Computed values

formula	space group	case	functional	energy relative to the unstrained cell [meV/atom]	mean in-plane stress, positive in tension [GPa]
Sr6S5Se	C2/m	+0.75% biaxial strain in the (001) plane	DFT (r2SCAN)	0.919	0.693
tetragonal Mg2CdZn2S5	I-4m2	-1.5% biaxial strain in the (001) plane	DFT-PBEsol	2.044	-1.028